Simulation summary

* CaTi2O4-type magnesium aluminium oxide: DD-r2SCANH calculated maximum gap around the Fermi energy 9.276 eV, calculated energy gap between occupied and unoccupied states 9.276 eV
* tetragonal Cs2CaCl2I2 (No. 139), substitutional Br impurity at the I site, 1 in 10: HSE calculated maximum gap around the Fermi energy 5.376 eV, calculated energy gap between occupied and unoccupied states 5.376 eV
* Pb2ScTaO6 (Pmm2), Cl substituting for O (site 3 of 5), 16.7% Cl: HSE (remark: doubtful: the moment doesn't fit the electron count, so bands are partly filled on this k-mesh) calculated maximum gap around the Fermi energy 2.249 eV, calculated energy gap between occupied and unoccupied states 0.000 eV, net spin magnetization integrated over the cell 0.874 μB, largest on-site spin moment 0.163 μB
* NiTeO2 (P1): r2SCAN50 calculated maximum gap around the Fermi energy 3.742 eV, calculated energy gap between occupied and unoccupied states 3.742 eV, largest on-site spin moment 1.762 μB
* AgC6F5 (Cmcm), B substituting for C (site 1 of 4), 4.17% B: rev-vdW-DF2 calculated maximum gap around the Fermi energy 2.256 eV, calculated energy gap between occupied and unoccupied states 0.225 eV
* tetragonal K2AlH5 (No. 123), substitutional Pb impurity at the Al site, 1 in 4: HSE calculated maximum gap around the Fermi energy 0.728 eV, calculated energy gap between occupied and unoccupied states 0.212 eV, net spin magnetization integrated over the cell 1 μB, largest on-site spin moment 0.124 μB
* tetragonal MgTl2SnTe4 (No. 121): SOGGA calculated maximum gap around the Fermi energy 0.547 eV, calculated energy gap between occupied and unoccupied states 0.547 eV
* monoclinic ordered In0.6Ga0.4Sb (No. 8), neutral native Ga interstitial, 30-atom cell: r²SCAN calculated maximum gap around the Fermi energy 0.256 eV, calculated energy gap between occupied and unoccupied states 0.000 eV
* rhombohedral Mg4Zn3O7 (No. 146), substitutional Ag impurity at the Zn site, 1 in 6: BEEF-vdW calculated maximum gap around the Fermi energy 1.439 eV, calculated energy gap between occupied and unoccupied states 0.192 eV
* tetragonal Al2SSe2 (No. 109): DFT-LDA calculated maximum gap around the Fermi energy 2.401 eV, calculated energy gap between occupied and unoccupied states 2.401 eV
* orthorhombic B4P2AsSb (No. 25), substitutional Ga impurity at the B site (next to 2 P and 2 Sb), 1 in 16: B3LYP+SOC calculated maximum gap around the Fermi energy 1.596 eV, calculated energy gap between occupied and unoccupied states 1.596 eV
* orthorhombic silicon(IV) oxide (No. 72), substitutional Ge impurity at the Si site (site 1 of 2), 1 in 18: B1WC calculated maximum gap around the Fermi energy 7.172 eV, calculated energy gap between occupied and unoccupied states 7.172 eV; vs experiment: undoped SiO2 (quartz, P3121): band gap = 9.0 eV (approximate)
* CuPN2 (I-42d), Sc substituting for Cu, 1 in 8: HSE (remark: doubtful: the moment doesn't fit the electron count, so bands are partly filled on this k-mesh) calculated maximum gap around the Fermi energy 2.547 eV, calculated energy gap between occupied and unoccupied states 0.000 eV, net spin magnetization integrated over the cell 1.75 μB, largest on-site spin moment 0.793 μB
* triclinic In2Al8As5Sb5 (No. 1), substitutional Si impurity at the As site (site 2 of 5), 1 in 10: HSE calculated maximum gap around the Fermi energy 0.960 eV, calculated energy gap between occupied and unoccupied states 0.000 eV
* monoclinic Hf2TiGeO8 (No. 3), neutral Ge-on-Hf antisite (site 2 of 2), 36-atom cell: GW (G0W0 from r2SCAN) calculated maximum gap around the Fermi energy 5.174 eV, calculated energy gap between occupied and unoccupied states 5.174 eV
* Sn3Ge2Si7 (P3m1), neutral Sn-on-Ge antisite (next to 4 Si), 48-atom cell: HSE calculated maximum gap around the Fermi energy 0.709 eV, calculated energy gap between occupied and unoccupied states 0.709 eV